Calculated properties

* Ti3Ni7 in C2/m: DFT (r2SCAN) colour CIELAB (L*) 83, colour CIELAB (a*) -2, colour CIELAB (b*) 1, colour CIELAB (C*) 2
* Lu3TaO7 in P-1: DFT (r2SCAN) cohesive energy with spin-orbit coupling 7.29 eV/atom